DFT results

[ωB97M-V//r2SCAN+rVV10] SiH2(NHtBu)2 adsorbed on bare Si(100), with buckled dimers (p(2×2)), coverage 0.42 per nm², reacted: split into SiC8H21N2 (on Si) and H (on Si), 1 Si-H bond opened (remark: the same calculation in r2SCAN+rVV10 missed its lab check; other products may be lower): energy of reactive adsorption from the gas phase, negative for exothermic adsorption = -3.66 eV
[r2SCAN+rVV10] Al(NMe2)3 adsorbed on α-quartz SiO2(0001) with 9.7 geminal silanols per nm², coverage 0.70 per nm², reacted: AlC6H20N3 (with H2 from the surface, on O) (remark: this method missed its lab check; counts from the monomer, though the vapour can be largely dimers; other products may be lower): energy of reactive adsorption from the gas phase, negative for exothermic adsorption = -2.54 eV
[RPBE-D3//r2SCAN+rVV10] TiCl4 adsorbed on fluorinated α-Al2O3(1-102), with 8.2 terminal F and 8.2 bridging F per nm², coverage 0.82 per nm², reacted: split into TiCl3 (on F) and Cl (on Al), 1 Ti-Cl bond opened (remark: not checked against measurements; the surface is metastable, as it has a lower form; other products may be lower): energy of reactive adsorption from the gas phase, negative for exothermic adsorption = -1.93 eV